Compound & Space group & Functional & Remark & Mixing enthalpy with respect to Cmcm V$_{2}$B$_{3}$ and Cmcm V$_{2}$Al$_{3}$ [meV/atom] \\
\hline
V$_{2}$Al$_{2}$B & Amm2, orthorhombic & TM & doubtful: it includes the strain energy of another functional's geometry & 299.1 \\
V$_{4}$AlB$_{5}$ & Amm2, orthorhombic & DFT-LDA & doubtful: it includes the strain energy of another functional's geometry & 89.05 \\